Simulation summary

| crystal | symmetry | system | method | remark | formation enthalpy [eV] |
|---|---|---|---|---|---|
| CdSnPAs | R3m | neutral Sn vacancy, 28-atom cell, from the pure elements | DFT-LDA | doubtful: it includes the strain energy of another functional's geometry | 1.79 |
| ZrHf3O8 | Amm2, #38 | neutral missing O atom (V_O) (site 5 of 6), 24-atom supercell, referenced to the pure elements | DFT (PBE) | doubtful | 6.01 |